Calculated properties

Q: What does r²SCAN+rVV10 give for TaCl5 adsorbed on Si(100)-(2×1), with one NH2 and one H on each dimer, and every NH2 on the same side of the row (coverage 0.85 per nm², intact) (remark: not checked against measurements)?
A: The energy of adsorption, negative when adsorption is favorable is -1.62 eV.

Q: What does ωB97M-V//r²SCAN+rVV10 give for MoCl<sub>5</sub> adsorbed on OH-terminated amorphous HfO<sub>2</sub> (6.7 OH nm⁻²) (coverage 0.84 per nm², intact) (remark: not checked against measurements; one small patch, and a learned potential made the glass; a bond of the surface opens)?
A: The energy of adsorption, negative when adsorption is favorable is -3.00 eV.

Q: What does rev-vdW-DF2 give for atomic O adsorbed on H-covered Co(0001) (1 ML H in fcc sites) (coverage 1.19 per nm²) (remark: not checked against measurements; at best metastable, as a reacted form is lower in r2SCAN+rVV10; a bond of the surface opens)?
A: The energy of adsorption, negative when adsorption is favorable is -4.46 eV and the adsorption energy per half O<sub>2</sub> molecule consumed, free O<sub>2</sub> as reference is -1.38 eV.

Q: What does RPBE-D3//r²SCAN+rVV10 give for EtI adsorbed on 4H-SiC(0001), with one OH on each top Si atom (coverage 1.02 per nm², intact) (remark: not checked against measurements; an idealized termination)?
A: The energy of adsorption, negative when adsorption is favorable is -0.36 eV.

Q: What does RPBE//rev-vdW-DF2 give for Al(Me-amd)(CH3)2 adsorbed on Rh(111) (Me-amd: N,N'-dimethylacetamidinate) (remark: the same calculation in rev-vdW-DF2 missed its lab check; some starts fell apart, so it may be short-lived)?
A: The E<sub>ad</sub> (negative = bound) is -0.13 eV and the formation energy taking Al(s), CH<sub>4</sub>(g), NH<sub>3</sub>(g) and H<sub>2</sub>(g) as the reference states is 5.51 eV.

Task: estimate the ωB97M-V//r²SCAN+rVV10 result for AlMe3 adsorbed on Ge(100)-(2×1), with one Cl on each dimer atom (coverage 0.78 per nm², intact) (remark: not checked against measurements; counts from the monomer, though the vapour can be largely dimers; at best metastable, as a reacted form is lower in r2SCAN+rVV10).
Answer: energy of adsorption, negative when adsorption is favorable -0.41 eV

Q: What does RPA@PBEsol//r²SCAN+rVV10 give for H2S adsorbed on α-quartz SiO2(10-10) with 7.6 vicinal silanols per nm² (coverage 0.76 per nm², intact) (remark: the same calculation in CCSD(T)-corrected RPA+rSE missed its lab check)?
A: The energy of adsorption, negative when adsorption is favorable is -0.26 eV.

Q: What does ωB97M-V//r²SCAN+rVV10 give for ClF3 adsorbed on AlN(0001), with NH2 on three in four of the top Al atoms and NH3 on the rest (coverage 1.00 per nm², intact) (remark: not checked against measurements; the slab has an unscreened polarization field; at best metastable, as a reacted form is lower in r2SCAN+rVV10)?
A: The energy of adsorption, negative when adsorption is favorable is -0.43 eV.

Q: What does r²SCAN+rVV10 give for H<sub>2</sub>O/H/Si<sub>0.5</sub>Ge<sub>0.5</sub>(100)-(2×1) with 1 ML H, i.e. one H per surface dimer atom (coverage 0.82 per nm², intact) (remark: not checked against measurements; one random arrangement of the alloy)?
A: The energy of adsorption, negative when adsorption is favorable is -0.26 eV.

Task: estimate the rev-vdW-DF2 result for surface-bound SiF<sub>4</sub> on silicon-terminated CoSi<sub>2</sub>(111) (remark: this method missed its lab check).
Answer: E<sub>ad</sub> (negative = bound) -0.20 eV and energy of formation from HF(g), SiH<sub>4</sub>(g) and H<sub>2</sub>(g) -5.35 eV

Q: What does RPBE//rev-vdW-DF2 give for SiHF3 adsorbed on Mo(321) (remark: the same calculation in rev-vdW-DF2 missed its lab check; some starts fell apart, so it may be short-lived)?
A: The E<sub>ad</sub> (negative = bound) is 0.14 eV and the energy of formation from HF(g), SiH<sub>4</sub>(g) and H<sub>2</sub>(g) is -3.38 eV.

Q: What does optB88-vdW//rev-vdW-DF2 give for surface-bound AlHCl<sub>2</sub> on aluminum-terminated RuAl(100) (remark: the same calculation in rev-vdW-DF2 missed its lab check)?
A: The E<sub>ad</sub> (negative = bound) is -2.53 eV and the formation energy w.r.t. Al(s) + HCl(g) + H<sub>2</sub>(g) is -4.44 eV.

Task: estimate the rev-vdW-DF2 result for RuCpEt(CO)2 adsorbed on TiN(111), with a full layer of O in the places of the next N, and H on one O in three (coverage 1.08 per nm², intact) (remark: not checked against measurements; an idealized termination).
Answer: energy of adsorption, negative when adsorption is favorable -0.81 eV

Q: What does ωB97M-V//r²SCAN+rVV10 give for BCl<sub>3</sub> on GaN(0001), top Ga atoms three-quarters NH<sub>2</sub>-terminated and one-quarter NH<sub>3</sub>-terminated (coverage 0.95 per nm², intact) (remark: not checked against measurements; the slab has an unscreened polarization field)?
A: The energy of adsorption, negative when adsorption is favorable is -0.98 eV.

Task: estimate the optB88-vdW//rev-vdW-DF2 result for CH<sub>3</sub>F on the (0001) surface of ruthenium (remark: the same calculation in rev-vdW-DF2 missed its lab check).
Answer: E<sub>ad</sub> (negative = bound) -0.33 eV and energy of formation from CH<sub>4</sub>(g), HF(g) and H<sub>2</sub>(g) 0.74 eV

Task: estimate the vdW-DF2 result for TaCl5 adsorbed on θ-TaN(0001), with a full layer of NH in the places of the next N (coverage 1.12 per nm², intact) (remark: not checked against measurements; an idealized termination).
Answer: energy of adsorption, negative when adsorption is favorable -0.80 eV